Simulation summary

r2SCAN+rVV10 predicts that a C atom (in C2H6N; bonded to 3 H and N; one of 2 alike) of the adsorbed product of the step Hf(NMe2)4 → Hf(NMe2)3* + NMe2* on bare Ru(0001) slab (surface coverage 0.99 nm⁻²) (remark: the product may have lower forms) has a bond distance R(C–H) of 1.10 Å, a bond distance R(C–N) of 1.46 Å and a height above the topmost non-hydrogen atom of the adsorbate-free surface of 2.7 Å.
DFT-PBEsol predicts that wurtzite Al0.75Sc0.25N with Mg on 2.08% of the cation sites and O on 2.08% of the anion sites (stress-free, one quasi-random Al35Sc12MgN47O cell, single domain) (remark: not checked against measurements) has an elastic constant C11 of 307 GPa, an elastic constant C12 of 144 GPa, an elastic constant C13 of 128 GPa, an elastic constant C33 of 218 GPa and an elastic constant C44 of 97 GPa.
DFT-HSE06 gives oxygen vacancy in amorphous indium–zinc oxide (In:Zn atomic ratio 2:1) (simulation cell of 168 atoms, sample ID 6, Fermi level at the conduction band bottom, energies vs. ½O₂) (remark: a learned potential made the glass; not checked against measurements) a min. E_f over sites (charge state +2) of 1.58 eV and a min. E_f over sites (charge state 0) of 2.29 eV.
harmonic transition-state theory on RPBE//rev-vdW-DF2 predicts that SiH₄* dissociation to SiH₃* + H* on Br/Mo(110) with 3.6 Br atoms/nm² (simulation cell of 1.12 nm² in the surface plane) has a log10 γ (reaction probability per gas-phase collision with the surface, no blocking by the layer, 300 °C) of 0.0.
DFT-r2SCAN gives a carbon dopant on an oxygen site in α-alumina (most favourable atomic arrangement for each defect charge) (remark: not checked against measurements) a lowest eigenvalue of the elastic dipole tensor in charge state -2, with the Fermi level at the VBM (positive for lattice expansion) of 7.9 eV, an elastic dipole tensor, middle principal component, q = -2, EF at VBM, positive if the defect expands the lattice of 22.6 eV and a largest principal value of the elastic dipole tensor in charge state -2 with the Fermi level at the VBM (positive for lattice expansion) of 28.3 eV.
scalar-relativistic r2SCAN predicts that an isolated system of one neutral zirconium atom and one neutral lutetium atom (in the lowest electronic state located) has a HOMO eigenvalue at an interatomic distance of 0.35 Å of -3.93 eV, a HOMO eigenvalue at an interatomic distance of 0.4 Å of -4.14 eV, a HOMO eigenvalue at an interatomic distance of 0.45 Å of -4.76 eV, a HOMO eigenvalue at an interatomic distance of 0.5 Å of -5.16 eV, a HOMO eigenvalue at an interatomic distance of 0.6 Å of -5.47 eV and a HOMO eigenvalue at an interatomic distance of 0.7 Å of -5.09 eV.
HSE06 on r2SCAN+rVV10 geometries predicts that tetragonal (P42/nmc) Hf0.75Zr0.25O2 with uncompensated vacancies on 1.56% of the O sites (stress-free, one quasi-random Hf24Zr8O63 cell) (remark: the same calculation in r2SCAN+rVV10 missed its lab check) has an E − E_Pca2_1 of 62.4 meV per formula unit.
r2SCAN with spin–orbit coupling + Boltzmann transport with a constant mean free path gives triclinic PbPt₂O₄ (lead platinum oxide) (space group P1̄) (crystal structure from r²SCAN, cell edges a, b, c in order of increasing length) (remark: the same calculation in r2SCAN missed its lab check; so anisotropic that a polycrystal's value can lie far from the mean) a nH(295 K) from the magnitude of the mean Hall coefficient of 2.67 ×10²² cm⁻³ and a μH/λ at 295 K (mean free path λ in nm) of 0.659 cm²/(V s).
DFT-r2SCAN gives a magnesium dopant on a gallium site next to an oxygen vacancy in beta-gallium oxide (space group C2/m) (charge -1, on the O site with 3 Ga at 1.84 to 1.94 Å and the Ga site with 6 O at 1.94 to 2.07 Å, atom: Mg with 5 O at 1.97 to 2.09 Å, part of the defect) (remark: the vacancy's electrons may be shared out unevenly) a ground-state q_Bader(Mg) of 1.67 e.
LDA on rescaled PBEsol geometries predicts that the step edge parallel to [11̄0] between (110) terraces of cubic tungsten (W) (space group Im3̄m) (vicinal model: unreconstructed (5 5 2̄), single-height steps, terrace width = 7.9 Å) (remark: such dipoles came out smaller than the few measured ones) has a step-induced dipole moment μ per edge repeat (μ > 0 lowers the work function) of 0.423 D.
DFT-r2SCAN predicts that an O atom (neighbours Ga at 1.91 Å (which has 5 O), Zn at 1.91 Å (4 O), Ga at 1.92 Å (4 O); 3.11 Å from the defect) at an O vacancy (charge +1; the missing O was bonded to 1 In, 1 Ga and 2 Zn; nearest metals Zn at 1.6 Å, Ga at 1.9 Å, Zn at 2.3 Å, In at 3.0 Å and Ga at 3.2 Å) in amorphous InGaZnO₄ (remark: a learned potential made the glass; the structure isn't a minimum in HSE06; this form is never the stable one in HSE06) has a s contribution to the local spin moment in the PAW sphere of 0.007 electrons and an atomic p spin population (PAW sphere) of 0.090 electrons.
harmonic transition-state theory on optB88-vdW//rev-vdW-DF2 predicts that the reaction Ir(cod)(Cp)* + O* → Ir(cod)* + cyclo[CH(O)CHCHCHCH]* on Ir(211) (cod: 1,5-cyclooctadiene) (remark: the same calculation in rev-vdW-DF2 missed its lab check on barriers; the path may rise further; a much lower path may exist; only an estimate, as no saddle converged) has a log10 of the site-normalized forward rate constant in s⁻¹ at unit coverages, 200 °C of -4.7, a log10 of the site-normalized forward rate constant in s⁻¹ at unit coverages, 300 °C of -1.7, a log10 of the site-normalized forward rate constant in s⁻¹ at unit coverages, 400 °C of 0.4 and a lg(k_rev/s⁻¹) at 300 °C, site-normalised, unit coverages of -24.0.
HSE06 at r2SCAN's lattice predicts that an aluminum dopant on a silicon site next to copper in an interstitial position in alpha-quartz silica (space group P3₂21) (C1 geometry, q = 0) has a mean separation of the defect's aluminum atom from 2 neighbouring oxygen atoms of 1.700 Å.
scalar-relativistic CCSD(T) gives an isolated system of one neutral ruthenium atom and one neutral xenon atom (pair energy minus the sum of the isolated-atom energies, lowest state found) (remark: not checked against measurements) a pair potential V(r) at r = 0.35 Å of 8935.2 eV, a pair potential V(r) at r = 0.4 Å of 6175.0 eV, a pair potential V(r) at r = 0.45 Å of 4466.4 eV, a pair potential V(r) at r = 0.5 Å of 3324.0 eV, a pair potential V(r) at r = 0.6 Å of 1898.0 eV and a pair potential V(r) at r = 0.8 Å of 666.6 eV.
DFT-r2SCAN gives the recoil ejection of F from the surface of Si0.5Ge0.5(100)-(2×1), with one H on each dimer atom, then modified (H replaced by F: 0.8 per nm²) (kick along the outward normal to the F atom, which has 1 F-Si bond to the surface and lies 0.06 Å below the highest atom, 1.22 nm² cell at 0 K) (remark: not checked against measurements) a ΔE for removal of neutral F to infinity (all atoms frozen) of 5.82 eV.
ωB97M-V/SMD//B3LYP-D4 gives Si–O bond cleavage in SiH₂(OSiH₃)–OSiH₃ (hydrogen silsesquioxane cluster model) by F⁻ in aqueous solution (1 M etchant, 3 more waters treated explicitly, associative channel) (remark: this method missed its lab check; no saddle was found, so a constrained structure stands in for it) an electronic energy of the first transition state (Si-F bond formation) relative to the separated reactants of 54.9 kJ mol⁻¹ and an Eel(TS2, Si–O cleavage) − Eel(separated reactants) of 0.6 kJ mol⁻¹.